First-principles data

PET-OMat-S (machine-learned potential) gives HfTiN2 (P-3m1) an elastic constant C44 of 101.9 GPa, a Poisson's ratio (Hill average) of 0.273, a longitudinal speed of sound in a polycrystal of 6.477 km/s, a transverse speed of sound in a polycrystal of 3.622 km/s and an elastic Debye temperature of 537.3 K.

PET-MAD-S 1.6 (machine-learned potential) predicts that NaCuI2 (P4/mmm) has an elastic constant C44 of 13.46 GPa.

PET-OMat-S (machine-learned potential) predicts that SrGaSO2 (P4/mmm) has an elastic constant C44 of 5.92 GPa and a Poisson's ratio (Hill average) of 0.381.

SevenNet-l3i5 (machine-learned potential) gives Ag3Au5 (I4/mmm) an elastic constant C44 of 18.89 GPa.

PET-MAD-S 1.6 (machine-learned potential) predicts that Al2AsSb (P3m1) has an elastic constant C44 of 27.48 GPa, a Poisson's ratio (Hill average) of 0.267, a Vickers hardness (empirical estimate) of 4.879 GPa, a longitudinal speed of sound in a polycrystal of 5.059 km/s, a transverse speed of sound in a polycrystal of 2.852 km/s and an elastic Debye temperature of 318.1 K.

MACE-MPA-0 (machine-learned potential) predicts that SiSe2 (P3_221) has an elastic constant C44 of 16.35 GPa, a Poisson's ratio (Hill average) of 0.242, a longitudinal speed of sound in a polycrystal of 3.372 km/s, a transverse speed of sound in a polycrystal of 1.966 km/s and an elastic Debye temperature of 218.2 K.

MACE-MPA-0 (machine-learned potential) gives ScGaO3 (R32) an elastic constant C44 of 68.33 GPa, a Poisson's ratio (Hill average) of 0.311, a longitudinal speed of sound in a polycrystal of 7.536 km/s, a transverse speed of sound in a polycrystal of 3.943 km/s and an elastic Debye temperature of 590.6 K.

PET-OMAD-S (machine-learned potential) gives RbZn4As3 (P4/mmm) an elastic constant C44 of 13.91 GPa, a Poisson's ratio (Hill average) of 0.291, a longitudinal speed of sound in a polycrystal of 3.315 km/s, a transverse speed of sound in a polycrystal of 1.800 km/s and an elastic Debye temperature of 214.2 K.